fluorite-type LuH<sub>2</sub> (space group No. 225) / r²SCAN / cell parameter a: 5.004 angstrom; vs lab value: a = 5.033 Å (fluorite type)
BC31, sheet / PBEsol / cell parameter a: 9.885 angstrom / thickness d from the bottommost to the topmost atom: 0.000 angstrom
orthorhombic RbLiTa<sub>2</sub>O<sub>6</sub> (space group No. 25), F replacing O (next to 2 Ta), 16.7% F-doped / PBEsol / cell parameter a: 4.026 angstrom / cell length b: 8.402 angstrom / cell length c: 3.886 angstrom / average nearest-neighbor distance at the 2-coordinate dopant site: 2.253 angstrom / volume change per atom: 3.000 %
tetragonal Co<sub>2</sub>PtPdSi<sub>2</sub> (space group No. 115), Zn replacing Pd, on 1 of 4 sublattice sites / PBE / cell parameter a: 3.897 angstrom / cell length c: 5.468 angstrom / average nearest-neighbor distance at the 10-coordinate dopant site: 2.634 angstrom / volume change per atom: -0.146 %
rhombohedral Ti<sub>8</sub>C<sub>5</sub> (space group No. 166), Sc replacing Ti (3-fold site), on 1 of 16 sublattice sites / PBE / cell parameter a: 6.163 angstrom / cell length c: 14.94 angstrom / average nearest-neighbor distance at the 3-coordinate dopant site: 2.252 angstrom / volume change per atom: 1.381 %
rhombohedral GeSb<sub>2</sub>Te<sub>4</sub> (space group No. 160) / rev-vdW-DF2 / cell parameter a: 4.282 angstrom / cell length c: 41.23 angstrom / crystal density: 6.288 g/cc / mean distance to the closest neighbouring atom: 2.993 angstrom / mean interlayer distance: 13.74 angstrom; vs lab value: GeSb2Te4 (stable, layered, R-3m): density 6.467 g/cm³ (calculated from lattice parameters)
TiTaMo2 (space group Fm-3m), Hf substituting for Ti, 1 in 8 / PBEsol / cell parameter a: 6.349 angstrom / average nearest-neighbor distance at the 8-coordinate dopant site: 2.783 angstrom / volume change per atom: 0.912 %
ordered Hf<sub>0.5</sub>Zr<sub>0.5</sub>Se<sub>2</sub>, free-standing 2D crystal / PBEsol / cell parameter a: 3.726 angstrom / cell length b: 6.455 angstrom / mean distance to the closest neighbouring atom: 2.658 angstrom / thickness d from the bottommost to the topmost atom: 3.153 angstrom / mean Zr–neighbor distance (6 nearest neighbors): 2.676 angstrom